| compound | symmetry | theory | remark | ΔH_mix relative to Cu2Al2S3Te (C2) and Ag2Al2S3Te (C2) [meV/atom] |
|---|---|---|---|---|
| CuAgAl2S3Te | P1 | MS2 | doubtful: it includes the strain energy of another functional's geometry | 11.21 |